- MgBePb₂P₄ (space group I4̄): DFT (r2SCAN) Debye temperature derived from elastic moduli 298.6 K
- Ta2Mn3Al (space group P4/mmm), -3.6% biaxial strain in the (110) plane: rMS-RPBEl magnetic moment 0.27 μB per atom
- Zr3Ti3CN2 (space group P31m): DFT (r2SCAN) DOS near E_F (about ±0.2 eV) 0.642 states/eV per atom, near-E_F spin polarization 14.90 %, maximum local spin moment 0.198 Bohr magnetons
- CoPt₄Zn (space group P4/mmm): rVV10 (remark: without LO-TO splitting) maximum zone-center phonon frequency (no LO-TO splitting) 234 cm^-1
- AlGa3N4 (space group Amm2): MACE-MPA-0 (machine-learned potential) volume 11.9 Å³/atom
- ZrAgF₆ (space group Fm3̄m): DFT (LDA) DOS near E_F (about ±0.2 eV) 0.709 states/eV per atom
- HfZn (space group P4/nmm): DFT (PBEsol) volume 17.5 Å³/atom
- Sn₂Te₃ (space group R3̄m), using the Pt₂Te₃ cell parameters: DFT (PBEsol) average nearest-neighbour interatomic distance 2.810 angstrom, average Sn-site bond length (6 nearest neighbors) 2.813 angstrom
- LaAu₂Li₂ (space group I4/mmm), (001) plane strained biaxially by +1.6%: CHGNet 0.3.0 (machine-learned potential) (remark: doubtful: it relaxed to a cell whose proportions differ from the given one's by over 8%) volume 21.3 Å³/atom
- Ta₄N₅ (space group I4/m), (100) plane strained biaxially by -1%: PET-OMAD-S (machine-learned potential) volume 10.8 Å³/atom
- CaIn₃ (space group Pm3̄m): DFT (PBEsol) (remark: doubtful) DOS near E_F (about ±0.2 eV) 0.474 states/eV per atom, average electron speed at the Fermi level 8.224 10⁵ m/s
- CdGe2 (space group R-3m): DFT (PBEsol) enthalpy of formation 0.20 eV/atom
- Ag₂CuIn₉ (space group C2/m): MS-B86bl DOS near E_F (about ±0.4 eV) 0.364 states/eV per atom
- Mg₂SiO₄ (dimagnesium silicate) (space group P3̄m1), under uniaxial strain of -1.5% in the [11̄00] direction: DFT (PBEsol) 50th-percentile optical transition energy 11.85 eV, strain energy 1.170 meV/atom, σ_uniaxial (tensile > 0) -2.231 GPa
- Rh2AgGe (space group P4/mmm), P4/mmm order with 67% unlike pairs: hybrid DFT (HSE06) DOS near E_F (about ±0.4 eV) 0.427 states/eV per atom
- TiCoPtZn (space group F4̄3m), using the TiCoNiZn cell parameters: GAM magnetic moment 0.25 μB per atom
- CrNbO3 (space group R-3c): PET-OMat-S (machine-learned potential) elastic tensor component C11 249.8 GPa, elastic tensor component C12 193.9 GPa, elastic tensor component C13 148.4 GPa, elastic tensor component C33 192.8 GPa, elastic tensor component C44 55.43 GPa
- Cs2AgCl (space group Cmcm): DFT (PBEsol) (remark: without LO-TO splitting) maximum zone-center phonon frequency (no LO-TO splitting) 136 cm^-1
- Ni₂AgSn (space group Amm2): SevenNet-0 (machine-learned potential) (remark: doubtful: it relaxed to a cell whose proportions differ from the given one's by over 8%) softest optical mode frequency at q = 0 (negative if unstable) 33.14 cm^-1
- Ta₂Zn (space group Fmmm), under uniaxial strain of -1% in the [010] direction: SCAN DOS near E_F (about ±0.2 eV) 0.714 states/eV per atom, average electron speed at the Fermi level 4.714 10⁵ m/s
- Cr₄NbGa₃ (space group I4/mmm): DFT (r2SCAN) volume 14.3 Å³/atom
- C₃H₁₂AlN (space group R3m): DFT (LDA) electron band mass 1.40 m_0
- ZrMo2Se2Te4 (space group P3m1): hybrid DFT (HSE06) (remark: doubtful: it includes the strain energy of another functional's geometry) enthalpy of formation -0.67 eV/atom
- MgZnSiAl₂ (space group I4mm), uniaxial ε_[110] = +3%, ε_⊥ = 0: DFT (r2SCAN) average nearest-neighbour interatomic distance 2.559 angstrom, shortest Mg nearest-neighbour distance 3.020 angstrom, maximum first-shell bond length around magnesium 3.538 angstrom